Computed values

## hydroxylated α-cristobalite SiO2(101) (single silanols, 4.9 OH/nm²), band of the Si-O stretch of OH bonded to Si (mixed with the bend of OH bonded to Si; motion of the slab's own bonds; the lower in wavenumber of 2 such; 2 modes per cell) at the reacting site before the step O-SiMe3* + AlMe2(OiPr) → O-AlMe(OiPr)* + SiMe4 (earlier: SiMe3(NMe2) binds at O-H and loses NMe2 as HNMe2), lateral cell size 1.6 nm²
rev-vdW-DF2 results
remark: not checked against measurements
IR intensity per cell with the field normal to the surface: 280 km/mol

## β-Si3N4(0001) with 6.0 NH2 and 6.0 NH per nm², band of the antisymmetric C-H stretch of CH3 bonded to N (one mode per cell) at the reacting site after the step N-Hf(NH2)(NEtMe)2* + NH3 → N-Hf(NH2)2(NEtMe)* + HNEtMe (earlier: Hf(NEtMe)4 binds at N-H and loses NEtMe as HNEtMe, then NH3 replaces the grafted group's NEtMe with NH2, releasing HNEtMe), 1.5 nm² cell
r2SCAN+rVV10 results
remark: not checked against measurements; the product may have lower forms
IR intensity per cell with the field normal to the surface: 2.0 km/mol

## amorphous InGaZnO4 with 6.9 OH per nm², band of the Ga-O stretch of OH bonded to Ga and In (one mode per cell) at the reacting site after the step O-SiH2(NHtBu)* + H2O → O-SiH2(OH)* + tBuNH2 (earlier: SiH2(NHtBu)2 binds at O-H and loses NHtBu as tBuNH2), 1.2 nm² cell
r2SCAN+rVV10 results
remark: not checked against measurements; one small patch, and a learned potential made the glass; the product may have lower forms
IR intensity per cell with the field normal to the surface: 3.6 km/mol

## H-terminated Si(100)-(2×1) (one H per dimer atom), band of the rock of CH3 bonded to Si (the 3rd highest in wavenumber of 3 such; one mode per cell) at the reacting site after the step Si-H* + SiMe3(NMe2) → Si-SiMe3* + HNMe2, lateral cell size 1.2 nm²
GGA-PBEsol results
remark: not checked against measurements; the product may have lower forms
IR intensity per cell with the field normal to the surface: 0.0 km/mol